First-principles data

Q: What does r2SCAN+rVV10 give for CdBiSb (space group C2/m, no. 12)?
A: The mean atomic volume is 30.0 A^3/atom.

Task: estimate the r2SCAN result for Sr24PaV15O64 (space group R3m, no. 160).
Answer: mean atomic volume 14.3 A^3/atom

Task: estimate the r2SCAN result for LiNi5Ge3 (space group P6_3/mcm, no. 193).
Answer: mean atomic volume 11.8 A^3/atom

Task: estimate the r2SCAN result for Nd2MgIr2 (space group P4/mbm, no. 127).
Answer: mean atomic volume 22.8 A^3/atom